* antiparallel bilayer of PtSe2 on HfSe2 midway between AbC AcB and AbC BaC stacking, sites lettered from the bottom, anions in capitals, strained to a common lattice: HSE06-D3(BJ) on r2SCAN+rVV10 geometries (remark: not checked against measurements; sensitive to the layer spacing, which this method didn't relax) total energy relative to the AbC AcB stacking 36.50 meV per unit cell
* the gas-phase reaction Al(CH2CHCH2)(N(CH3)2)2 → Al(CH2CHCH)(N(CH3)2) + HN(CH3)2: rev-vdW-DF2//PBE0-D3(BJ) (remark: not checked against measurements) molar reaction enthalpy at 298 K 161.4 kJ mol⁻¹
* cubic BAs (F-43m), vacancy of B, net spin 2 μB at charge -1 and 1 μB at charge -2: DD-r2SCAN (remark: the spin is unsure) E(−/2−) - E_VBM 1.15 eV, E_CBM - E(−/2−) 0.73 eV
* NbIr (Pmma): TASK (remark: not checked against measurements; the lattice has imaginary phonons at 295 K in one or more functionals) Sharvin conductance per unit area through the (111) plane 1.00 ×10¹⁵ S/m², ballistic conductance per area, mean over all planes 0.906 ×10¹⁵ S/m²
* step in which adsorbed CH3NC(CH3)O and adsorbed O react to give adsorbed CH3C(O)NCH2 and adsorbed OH on Ru(0001): harmonic transition-state theory on rev-vdW-DF2 (remark: this method missed its lab check on barriers) log10 of the site-normalized forward rate constant in s⁻¹ at unit coverages, 200 °C -1.1, log10 of the site-normalized forward rate constant in s⁻¹ at unit coverages, 300 °C 1.3, log10 of the site-normalized forward rate constant in s⁻¹ at unit coverages, 400 °C 3.0, log10 of the reverse rate constant in s⁻¹ at 300 °C, per site at unit coverages 4.4
* gas-phase reaction HfF4 + H2O → HfF3(OH) + HF: ωB97M(2)//PBE0-D3(BJ) (remark: not checked against measurements) enthalpy change of the reaction at 298 K 38.9 kJ mol⁻¹
* O vacancy with two H inside, in non-crystalline Ga2O3, mean over sites, Fermi level at the conduction band minimum, against ½O2 and ½H2: DD-PBE0 (remark: a learned potential made the glass; not checked against measurements) formation energy of the defect in the +2 charge state 6.02 eV, formation energy of the defect in the 0 charge state 4.51 eV
* HBr adsorbed on Si0.5Ge0.5(100), with OH on each dimer's Si and H on its Ge, on alternate sides of the row, coverage 0.82 per nm², intact: ωB97M-V//r2SCAN+rVV10 (remark: not checked against measurements; one random arrangement of the alloy) E_slab+ads − E_slab − E_ads,free -0.40 eV
* ferroelectric o-phase (Pca21) Hf0.5Zr0.5O2 (111) layer between two grounded Ru (0001) contacts, 6 cation planes thick, ordered alloy, hcp Ru strained to fit the film, abrupt single-domain model, polarization counted from cubic fluorite, with 1 O removed for each outermost cation at its top interface, polarized away from the top interface: HSE06 band edges on the r2SCAN+rVV10 line-up (remark: this method missed its lab check) electron barrier height for polarization directed away from the interface 1.98 eV, n-type SBH (polarization into the interface) 2.40 eV, depth of the valence-band maximum below the electrode Fermi level (P away from the interface) 3.76 eV, hole Schottky barrier height with polarization pointing toward the interface 3.34 eV
* gaseous AsOI2, name: diiodooxoarsenic: r2SCAN-D4//ωB97X-D3(BJ) (remark: not checked against measurements; probably a little low, as the bonds to iodine come out too short) E(neutral) − E(anion) with both at the neutral equilibrium geometry 3.37 eV, anion VDE 4.04 eV
* Li5Ni3N3 (P-62m): r²SCAN (remark: not checked against measurements) λ_e-ph 0.0803, λ_tr along the a axis 0.0835, λ_tr along the c axis 0.0756, logarithmic mean phonon energy, ω_log 31.8 meV
* Ni adatom on a free-standing 1H-NbS2 monolayer containing a single top-layer S vacancy: rev-vdW-DF2 (remark: the same calculation in r2SCAN+rVV10 missed its lab check) E_bind at the most favourable binding site, free-atom reference, positive when bound 4.61 eV, transition-state energy for penetration relative to the free atom -2.59 eV, adsorption energy at the most stable site relative to bulk Ni, negative if more stable than the bulk 0.26 eV, energy of the penetration transition state referenced to bulk Ni 2.28 eV, lowest-energy-site energy with respect to an adatom on the pristine monolayer -0.04 eV, energy relative to an adatom on the pristine sheet at the transition state for passing through 1.99 eV
* amorphous InGaZnO4 (cooled at 270 K/ps), O atom (bonded to 1 Ga and 3 Zn; 3.25 Å from the defect) at interstitial H (charge +1; as a hydroxyl; nearest metals Zn at 2.2 Å, Ga at 2.4 Å, Zn at 2.6 Å, Zn at 2.7 Å and In at 2.7 Å): LAK on r2SCAN geometries (remark: such values missed their lab check; a learned potential made the glass) NQCC C_Q for ¹⁷O -3.12 MHz
* cation–anion co-doped tetragonal ZrO2 (P42/nmc) with Ta on 12.5% of cation sites and N on 6.25% of anion sites, stress-free, one quasi-random Zr28Ta4O60N4 cell: HSE (remark: the same calculation in r2SCAN+rVV10 missed its lab check) ε_r^S (static, mean) 50.7, ε_min^S (static, smallest principal value) 19.3, ε_2^S (static, ε_1^S ≤ ε_2^S ≤ ε_3^S, principal values) 61.1, largest eigenvalue of the static dielectric tensor at fixed strain 71.8
* AlN (aluminum nitride), Ir(Al) center, in its lowest form at each charge: HSE (remark: not checked against measurements) change in defect formation energy at -1.5% volumetric strain under hydrostatic deformation, charge state +1, Fermi level at the VBM 83 meV, change in defect formation energy at +1.5% volumetric strain under hydrostatic deformation, charge state +1, Fermi level at the VBM -80 meV, ΔE_form (-2% biaxial strain, (001) plane, q = +1, E_F at VBM) 182 meV, ΔE_form (+2% biaxial strain, (001) plane, q = +1, E_F at VBM) -170 meV, change in defect formation energy at -1% strain under uniaxial stress along [100] for charge state +1, most favorable orientation, Fermi level at the VBM -16 meV, change in defect formation energy at +1% strain under uniaxial stress along [100] for charge state +1, most favorable orientation, Fermi level at the VBM -66 meV
* Hf(NMe2)4 adsorbed on hydroxylated monoclinic HfO2(-111), with 2.3 terminal OH and 2.3 bridging OH per nm², coverage 0.76 per nm², intact: RPA+rSE@PBEsol//r2SCAN+rVV10 (remark: not checked against measurements; at best metastable, as a reacted form is lower in r2SCAN+rVV10) E_slab+ads − E_slab − E_ads,free -3.32 eV
* cubic Cu (copper) (Fm-3m, No. 225), freestanding 0.76-nm-diameter nanowire oriented along the [110] direction, 10 atoms per repeat, 300 K, current along the wire: PBEsol on rescaled r2SCAN geometries (remark: not checked against measurements) Sharvin conductance at a Fermi-level offset of -0.2 eV 7.96 G₀, Sharvin conductance at a Fermi-level offset of -0.1 eV 8.00 G₀, Sharvin conductance at a Fermi-level offset of +0.1 eV 7.99 G₀, Sharvin conductance at a Fermi-level offset of +0.2 eV 7.85 G₀
* InMo6S8 (R-3), r2SCAN structure: r2SCAN + spin-orbit coupling ρ₀λ product along a (constant mean free path approximation) 51.2 ×10⁻¹⁶ Ω m², ρ₀λ product along c (constant mean free path approximation) 27.7 ×10⁻¹⁶ Ω m², resistivity-mean free path product ρλ in the constant-λ approximation (from the orientationally averaged conductivity) 39.9 ×10⁻¹⁶ Ω m²
* orthorhombic TiSi2 (titanium disilicide) (Fddd, No. 70), Br(i) center, Br takes a site of Si and pushes that atom out, under 1 bar each of HBr and H2, if no compound forms: r2SCAN+rVV10 on rescaled r2SCAN geometries (remark: not checked against measurements) log10 of the bromine solubility (atoms per host atom) at 100 °C -64.1, log10 of the bromine solubility (atoms per host atom) at 400 °C -37.9, log10 of the bromine solubility (atoms per host atom) at 800 °C -25.7
* perovskite SrHfO3:Mg,La (1 Mg_Hf + 2 La_Sr per 8 f.u.), lowest arrangement found, stress-free, space group P1, pseudocubic axes a ≤ b ≤ c: DFT-LDA (remark: the same calculation in r2SCAN+rVV10 missed its lab check) soft TO mode frequency for E ∥ a 140 cm-1, soft-mode frequency ω_s in the b direction 151 cm-1, soft-mode frequency along the c axis 232 cm-1, relative contribution of the soft mode to the lattice dielectric constant along a 0.11, ratio of the soft-mode dielectric strength to the ionic permittivity along b 0.11, relative contribution of the soft mode to the lattice dielectric constant along c 0.08
* gas-phase reaction IrBr3 + SiH4 → IrHBr2 + SiH3Br: CCSD(T)//PBE0-D3(BJ) (remark: not checked against measurements; a ground state's spin is unsure; the program warned about an electronic state) enthalpy change of the reaction at 298 K -73.4 kJ mol⁻¹
* isolated gold adatom on an unsupported 2H-MoS2 monolayer: rev-vdW-DF2 (remark: not checked against measurements) neutral defect formation energy referenced to fcc Au 2.46 eV
* an isolated pair of neutral Na and Sc atoms, lowest electronic state found, relative to the separate atoms: scalar-relativistic LDA (remark: not checked against measurements) interaction energy at a separation of 0.4 Å 1049.3 eV, interaction energy at a separation of 0.45 Å 759.4 eV, interaction energy at a separation of 0.5 Å 552.3 eV, interaction energy at a separation of 0.6 Å 309.5 eV, interaction energy at a separation of 0.7 Å 187.7 eV, interaction energy at a separation of 0.8 Å 122.4 eV
* α-cristobalite SiO2(101) with 4.9 single silanols per nm², reaction O-H* + Sn(NMe2)4 → O-Sn(NMe2)3* + HNMe2 (first ligand exchange), 1.63 nm² cell: ωB97M-V//r2SCAN+rVV10 (remark: not checked against measurements) adsorption energy before reaction, E(adsorbed) − E(separated) -1.31 eV, reaction energy from separated reactants to separated products -1.40 eV, product-complex energy relative to the separated reactants (products adsorbed, not yet desorbed) -2.05 eV, E_des (product) 0.65 eV